Simulation summary

At the r2SCAN molecular dynamics level, the recoil ejection of TiF from the surface of fluorinated anatase TiO2(001), with 4.7 terminal F per nm² (outward momentum normal to the surface imparted to the entire TiF moiety, attached via 4 Ti–O bonds with its Ti lying 1.45 Å beneath the topmost atom, 1.28 nm² simulation cell, 0 K) (remark: not checked against measurements) shows an estimated final outward KE of escaped TiFO following a recoil of 15.42 eV of 1.00 eV and an estimated final outward KE of escaped TiFO following a recoil of 23.6 eV of 8.58 eV.